Computed values

B2 MnPd, +1% isotropic strain within the (110) plane | mBEEF (remark: not the ground state) | net magnetization 2.33 μ_B/atom
Cd5Zn3Se4Te4 [R3m] | MACE-MPA-0 (machine-learned potential) | bulk elastic modulus 41 GPa
half-Heusler LiInGe [F-43m] | HSE12s | mean atomic volume 21.0 Å^3/atom
CuIrGeS4 [Imma] | PET-OMat-S (machine-learned potential) | mean atomic volume 17.9 Å^3/atom
Rb5ClI4 [Immm] | HSE06 hybrid DFT | calculated smallest valence-to-conduction band gap at the same k-point 4.817 eV
In2GaN3 [P-3m1], -0.75% uniaxial strain along [0001] | DFT (PBEsol) | lowest ω_opt(Γ) (< 0 if imaginary) 107.3 1/cm | lattice thermal conductivity at 300 K, averaged over x, y and z 3.934 W m-1 K-1 | phonon thermal conductivity perpendicular to the c-axis at 300 K 3.816 W m-1 K-1 | lattice thermal conductivity κ_L along c at 300 K 4.168 W m-1 K-1 | average lattice thermal conductivity of the isotopically pure crystal at 300 K 3.938 W m-1 K-1
high-pressure clinoenstatite (magnesium metasilicate), -0.75% isotropic strain within the (001) plane | HSE06 hybrid DFT | calculated bandgap energy 6.68 eV; vs experiment: unstrained MgSiO3 (enstatite, Pbca): band gap = 8.8 eV (300 K, normal-incidence specular reflectance)
PtCd2 [Cmcm] | PET-OMAD-S (machine-learned potential) | mean atomic volume 17.6 Å^3/atom
InGaTe2 [P3m1], -1.2% isotropic strain within the (0001) plane | r²SCAN+D3(BJ) | strain-induced change in total energy 2.396 meV atom⁻¹ | average in-plane stress (tensile positive) -0.986 GPa
cristobalite-type aluminum phosphate [I-4], -3% isotropic strain within the (001) plane | PET-OMat-S (machine-learned potential) | strain-induced change in total energy 3.353 meV atom⁻¹ | average in-plane stress (tensile positive) -1.050 GPa
LuAs2O4Cl [P4/mmm] | r2SCAN meta-GGA | mean atomic volume 13.7 Å^3/atom
RbTlCuAuI4 [C2], uniaxial strain ε = +1% along [100] | HSE06 hybrid DFT (remark: doubtful: the k-points may have missed a band edge, or a crossing of bands) | calculated smallest valence-to-conduction band gap at the same k-point 3.788 eV
Au3AgZn4 [R-3m] | r²SCAN+D3(BJ)-ATM+SOC | electronic DOS in a window of about ±0.2 eV centered on the Fermi energy 0.234 states/eV per atom
V2PdCuS4 [P-3m1] | HSE06 hybrid DFT (remark: doubtful: it includes the strain energy of another functional's geometry) | formation energy -0.84 eV per atom
CsCaP [P4/nmm], +1% biaxial strain in the (001) plane, other dimensions held | SCAN0 | calculated bandgap energy 3.16 eV
B2NP [P-4m2] | GFN1-xTB (tight binding) | hole effective mass (harmonic mean over directions) 0.439 m_e | shear modulus (VRH average) 191.6 GPa | E_Hill 454.6 GPa | C11 524.6 GPa | C12 59.18 GPa
Co4Al3Ge [P4/mmm] | HSE06 hybrid DFT (remark: doubtful) | mean atomic volume 11.5 Å^3/atom
ZnHfN2 [I-42d] | GW (G0W0 from HSE06) | calculated smallest valence-to-conduction band gap at the same k-point 3.936 eV
Sr2CaTe3 [P-3m1] | HSE06 hybrid DFT | effective mass of electrons 0.34 m_e
NbIrCo [P63/mmc], under uniaxial strain of +3.6% in the [11-20] direction, other dimensions fixed | r2SCAN meta-GGA | mean nearest-neighbour (NN) spacing 2.529 angstrom | minimum first-shell coordination distance d_min of Co 2.458 angstrom | distance from Co to its farthest first-shell neighbor 2.853 angstrom
Mn3FeAl4 [P4/mmm], -1.5% isotropic strain within the (110) plane | DFT (PBEsol) (remark: without LO-TO splitting) | ω_max(Γ) 379 1/cm
Ni3C [R-3c], +1.2% biaxial strain in the (0001) plane | HSE06 hybrid DFT | electronic DOS in a window of about ±0.2 eV centered on the Fermi energy 0.356 states/eV per atom | strain-induced change in total energy 2.192 meV atom⁻¹ | average in-plane stress (tensile positive) 3.157 GPa
Rb2In2PbSn [P4mm], [001], [110] shear strain component = +1.8% | r2SCAN meta-GGA | lowest ω_opt(Γ) (< 0 if imaginary) 26.62 1/cm
MgZn3O4 [P-43m] | MACE-MPA-0 (machine-learned potential) | formation energy -1.87 eV per atom